With r2SCAN+D3(BJ), we obtain for CdHg3O4 in Pm a reciprocal of the direction-averaged inverse hole effective mass of 1.153 m_e and an optical transition energy (median) of 5.069 eV.

Calculations on ScSe2Y in P4/mmm with r2SCAN meta-GGA yield a density of states N(E) averaged over approximately EF ± 0.4 eV of 0.601 states/eV per atom.